Computed values

HISS run on β-Si3N4 (space group P6_3/m, #176), vacancy-H pair (V_Si–H_i), total spin moment of 0 μB in the +1 charge state and 1 μB in the 0 charge state, with a metastable structure in the 0 charge state (remark: the same atoms are lower as another defect; such values missed their lab check) finished: spectral width of the emission at T = 0 K (e⁻ capture, initial q = +1) = 0.64 eV
DD-r2SCAN run on corundum (Al2O3), Ta substitutional on Al (TaAl), total magnetization (μB): 0 for q = +2, 1 for q = +1 (remark: such values missed their lab check) finished: FWHM at 0 K of the luminescence from hole capture by a centre of charge +1 = 0.76 eV
DD-r2SCAN run on HfZrO4 (space group Pc), W on Hf's site next to interstitial H, net spin 1 μB at charge +2 and 2 μB at charge +1, in a metastable form at charge +2 (remark: the pair isn't bound at some charges; such values missed their lab check) finished: spectral width of the emission at T = 0 K (e⁻ capture, initial q = +2) = 0.56 eV